the Mn-substituted Σ5 (310)[001] STGB (Al site) of CsCl-type NiAl (1.29 solute atoms per nm²) was studied in RPBE (remark: not checked against measurements), where its segregation energy relative to the equivalent site in bulk NiAl (negative if bound), most stable site equals -0.07 eV.